Simulation summary

amorphous In-Ga oxide (In:Ga = 1:2), O atom (bonded to 3 Ga; 3.94 Å from the defect) at an O vacancy (charge 0; the missing O was bonded to 1 In and 2 Ga; nearest metals Ga at 1.7 Å, In at 1.8 Å, Ga at 2.4 Å, Ga at 3.4 Å and Ga at 3.4 Å) | r2SCAN (remark: such values missed their lab check; a learned potential made the glass; it may ionize in a larger cell) | nuclear quadrupole coupling constant C_Q of ¹⁷O: 6.24 MHz | EFG asymmetry parameter η: 0.64
stack of MoSe2, WSe2 and WSe2 (bottom to top) in AbA BcB CbC stacking, stacking written from the bottom layer up, anion sites capitalized, lattice mismatch fully accommodated by strain | rev-vdW-DF2 (remark: not checked against measurements; sensitive to the choice of valence shells) | interlayer binding energy per interface: 22.71 meV/Å^2
H2* + Cl* → HCl* + H* on IrAl(110) (Al/Ir termination, precovered with 7.8 Cl per nm²), cell cross-section 1.02 nm^2 | harmonic transition-state theory on rev-vdW-DF2 (remark: this method missed its lab check on clean surfaces' barriers; the layer rearranges into a higher form than its reference, and a lower one may exist) | log10 of the forward reaction rate per site in s⁻¹ at unit coverages and 200 °C: -0.9 | log10 of the forward reaction rate per site in s⁻¹ at unit coverages and 300 °C: 0.8 | log10 of the forward reaction rate per site in s⁻¹ at unit coverages and 400 °C: 1.9 | log10 of the reverse reaction rate per site in s⁻¹ at unit coverages and 300 °C: -1.8
hafnium oxide HfO2 (Pca21, orthorhombic), F_O–N_O pair, charge -1, spin 1/2, on the O site with 3 Hf at a mean 2.10 Å and the O site with 4 Hf at a mean 2.18 Å, about C1 symmetry, nucleus: Hf with 7 O at 2.06 to 2.20 Å, 3.3 Å from the atom with the most spin | PBEsol on HSE06 geometries (remark: hardly checked against measurements for such a metal; this charge is never the stable one; the electron may be partly the host's own; the orbital term is left out, and may be large; the isotropic part lacks core polarization) | A_iso(¹⁷⁷Hf): -7.71 MHz | axial part (A∥ − A_iso)/2 of the ¹⁷⁷Hf hyperfine tensor: 2.84 MHz
Al(111) (clean surface), O atom (bonded to 3 Al of the surface) of reacted Mo(CO)6 (split into C6MoO5 (on Al) and O (on Al)), surface concentration Γ = 0.91 nm⁻² | RPBE ΔSCF on r²SCAN+rVV10 geometries (remark: not checked against measurements; other products may be lower) | O 1s XPS chemical shift (work function of the adsorbate-free surface added) from O bound to C in gas-phase molybdenum hexacarbonyl: -4.80 eV
regular Ge–O bond in the interfacial region of GeO2 on Ge(001), 1.4 Å into the amorphous GeO2 from interface 1, total charge 0, reaction: among the atoms of Ge-O + H2O, a step that breaks Ge-O and O-H and forms Ge-O and O-H | HISS + transition-state theory with a kT/h prefactor (remark: one path at one site in one model; a more direct path may be much lower; more than one step, with one saddle converged; not checked against measurements) | log10 of the ZPE-corrected forward rate constant in s⁻¹ at 125 °C: 5.9 | log10 of the ZPE-corrected forward rate constant in s⁻¹ at 400 °C: 9.0 | log10(k_reverse [s⁻¹]) at 125 °C, incl. ZPE: 9.2 | log10(k_reverse [s⁻¹]) at 400 °C, incl. ZPE: 10.9
splitting of Ge(OH)F2-OSiH3 (model cluster for the oxide of SiGe) at its Ge–O bond with OH⁻ as the etchant in aqueous medium, 3 additional explicit H₂O, etchant at 1 mol L⁻¹, associative reaction path | LC-ωPBE-D3(BJ)/SMD//B3LYP-D4 (remark: this method missed its lab check) | largest free energy barrier at 25 °C measured from the reactants or any preceding minimum: 55.0 kJ/mol | lg(k/s⁻¹) per bond from Eyring theory at 25 °C and c(etchant) = 1 mol/L: 3.2
Cu substituting for Al at the coincidence interface of Al3Sc(111) with Ti(0001), one solute atom per 0.87 nm², matched at 1:4 surface cells, rotated by 0°, Ti strained by -1.6% and -1.6% | r2SCAN (remark: not checked against measurements; an idealized interface, with no sites tried inside the Ti) | energy of the solute at its most stable segregation site minus that on a substitutional site in bulk Al3Sc: 0.25 eV
Ir(111) (clean), band of the umbrella of CH3 bonded to Si (2 modes per cell) at the reacting site after the step SiMe3* → SiMe2* + Me* (earlier: SiMe3(NMe2) dissociates at its bond to NMe2), supercell cross-section 1.0 nm² | PBEsol (remark: such values missed their lab check in r2SCAN+rVV10; the product may have lower forms) | intensity-weighted centroid of the harmonic frequencies: 1184 cm⁻¹
transition state for diffusion of O into the Si-terminated tetragonal MoSi2(112) surface, O overlayer of areal density 9.7 nm⁻² (8 atoms per cell), most weakly held atom between its optimal sites on the surface and no more than 2.15 Å beneath it, remainder left adsorbed | rev-vdW-DF2 (remark: the layer reconstructs the surface, and other reconstructions may be lower) | O vibrational frequency (lower of two transverse modes, frozen lattice): 347 cm⁻¹ | vibrational wavenumber of O in the frozen host (upper of two modes normal to the path): 729 cm⁻¹
aqueous oxidation of the Ge-H bond of GeH(SiH3)2-H (a SiGe cluster model) by H2O2 with F⁻, concerted oxidation pathway, 3 extra explicit waters, 1 mol L⁻¹ pre-associated etchant | LC-ωPBE-D3(BJ)/SMD//B3LYP-D4 (remark: this method missed its lab check) | ΔGRC relative to isolated reactants (T = 25 °C): 20.9 kJ/mol | activation Gibbs energy ΔG‡ with respect to separated reactants, Ge–O and H–O bonds forming, Ge–H and O–O bonds breaking, H transfer, 25 °C: 187.4 kJ/mol | relative Gibbs energy of the post-reaction complex (25 °C, separated reactants as zero): -328.7 kJ/mol
rearranged form of fluorinated α-Al2O3(1-102), with terminal F and bridging F, after replacing 1.6 O per nm² by 2 F each, 1.22 nm^2 surface supercell | rev-vdW-DF2//r²SCAN+rVV10 (remark: a rebuilt layer, which a real surface needn't reach) | shift of the vacuum level from the unmodified surface, relative to the potential deep in the slab: 1.03 eV